First-principles data

Sr-doped, O-deficient tetragonal ZrO2 (P42/nmc) with Sr on 3.12% of cation sites and compensating vacancies on 1.56% of O sites, clamped to the polar phase's (111) plane at 0% biaxial strain, in its own lowest orientation, one quasi-random Zr31SrO63 cell
functional: r²SCAN+rVV10
remark: not checked against measurements
shortest edge of the pseudocubic cell: 5.103 Å
middle edge of the pseudocubic cell: 5.107 Å
longest edge of the pseudocubic cell: 5.209 Å

ZrO2:Al,Gd (antipolar Pbca, Al = 6.25% of cations, Gd = 6.25% of cations, compensating V_O = 3.12% of O sites), stress-free, one quasi-random Zr28Al2Gd2O62 cell
functional: DFT-LDA
remark: not checked against measurements
shortest edge of the pseudocubic cell: 5.018 Å
middle edge of the pseudocubic cell: 5.039 Å
longest edge of the pseudocubic cell: 5.164 Å

monoclinic (P21/c) HfO2 with Fe on 18.8% of the cation sites and compensating vacancies on 4.69% of the O sites, stress-free, one quasi-random Hf26Fe6O61 cell
functional: HSE06 hybrid DFT
remark: not checked against measurements; an electronic state is unsure
shortest edge of the pseudocubic cell: 5.120 Å
middle edge of the pseudocubic cell: 5.121 Å
longest edge of the pseudocubic cell: 5.284 Å

HfO2 in the tetragonal P42/nmc phase with 6.25% lutetium and 6.25% tantalum substitution on the cation sublattice, stress-free, one quasi-random Hf28Lu2Ta2O64 cell
functional: HSE06 hybrid DFT
remark: not checked against measurements; the tetragonal cell is distorted, and is tetragonal only on average
shortest edge of the pseudocubic cell: 5.076 Å
middle edge of the pseudocubic cell: 5.081 Å
longest edge of the pseudocubic cell: 5.231 Å

monoclinic (P21/c) ZrO2 with Y on 6.25% of the cation sites and compensating vacancies on 1.56% of the O sites, stress-free, one quasi-random Zr30Y2O63 cell
functional: DFT (PBEsol)
shortest edge of the pseudocubic cell: 5.162 Å
middle edge of the pseudocubic cell: 5.214 Å
longest edge of the pseudocubic cell: 5.320 Å

Si-doped t-HfO2 (P42/nmc, 6.25% Si on cation sites), clamped to the polar phase's (001) plane at -1% biaxial strain, in its own lowest orientation, one quasi-random Hf30Si2O64 cell
functional: DFT (PBEsol)
remark: not checked against measurements; the tetragonal cell is distorted, and is tetragonal only on average
shortest edge of the pseudocubic cell: 4.938 Å
middle edge of the pseudocubic cell: 5.070 Å
longest edge of the pseudocubic cell: 5.212 Å

Hf0.5Zr0.5O2:Ge (6.25 cat%) in the monoclinic P21/c phase, clamped to the polar phase's (111) plane at +3% biaxial strain, in its own lowest orientation, one quasi-random Hf15Zr15Ge2O64 cell
functional: r2SCAN meta-GGA
remark: not checked against measurements
shortest edge of the pseudocubic cell: 4.989 Å
middle edge of the pseudocubic cell: 5.201 Å
longest edge of the pseudocubic cell: 5.308 Å

tetragonal polymorph of HfO2 (P42/nmc), clamped to the polar phase's (001) plane at 0% biaxial strain, in its own lowest orientation
functional: r²SCAN+rVV10
remark: not checked against measurements
shortest edge of the pseudocubic cell: 5.019 Å
middle edge of the pseudocubic cell: 5.046 Å
longest edge of the pseudocubic cell: 5.231 Å